intermetallic SrRhAl (#198) was studied in DFT-r2SCAN, where its volume per atom equals 24 Å^3/atom.

W3SiN5 (#189) was studied in DFT-r2SCAN, where its volume per atom equals 12 Å^3/atom.

AgCuRhTiO4 (#6) was studied in r²SCAN+U, where its volume per atom equals 13 Å^3/atom.

ZrMnP2S (P21/m) was studied in r²SCAN+rVV10, where its volume per atom equals 16 Å^3/atom.